DFT results

We ran r2SCAN+rVV10 on CsHf20C16Sb8 in P-3m1 and found that its rigidity modulus is 35 GPa and its E-modulus is 91 GPa. We ran r2SCAN+rVV10 on NaGaOS in Cmc21 and found that its rigidity modulus is 30 GPa and its E-modulus is 75 GPa. We ran r2SCAN on HfZr2C3 in Immm and found that its rigidity modulus is 179 GPa and its E-modulus is 429 GPa. We ran r2SCAN on Ta2Nb2W3As2 in I4/mmm and found that its rigidity modulus is 98 GPa and its E-modulus is 238 GPa. When ZrGeTe in P4/nmm is calculated with r2SCAN, the rigidity modulus is 34 GPa and the E-modulus is 79 GPa. When Ni2Cu49Ge6 in C2/m is calculated with r2SCAN, the rigidity modulus is 49 GPa and the E-modulus is 134 GPa. We ran r2SCAN on Na3GaSiO5 in Pna21 and found that its rigidity modulus is 33 GPa and its E-modulus is 84 GPa. We ran r2SCAN+rVV10 on Cu2HgSnTe2Se2 in C2 and found that its rigidity modulus is 20 GPa and its E-modulus is 55 GPa. We ran r2SCAN on Nb2Ga2GeSi in Amm2 and found that its rigidity modulus is 104 GPa and its E-modulus is 255 GPa. When Mg32CrV7O40 in P4/m is calculated with r2SCAN+U, the rigidity modulus is 107 GPa and the E-modulus is 264 GPa. We ran r2SCAN+rVV10 on RbSr5Cr8P8 in Amm2 and found that its rigidity modulus is 19 GPa and its E-modulus is 48 GPa. When TaNbBC in Cmcm is calculated with r2SCAN, the rigidity modulus is 179 GPa and the E-modulus is 445 GPa.